Computed values

[r²SCAN] AlHfW8 (C2/m): bulk modulus K = 265 GPa